RPA@r²SCAN predicts that ZrPtGe (space group P-6m2) has a total energy with respect to the F-43m structure of 49.97 meV/atom.

r²SCAN+D3(BJ)-ATM predicts that CuInSn (space group P4/nmm) (remark: doubtful) has a total energy with respect to the F-43m structure of 8.85 meV/atom.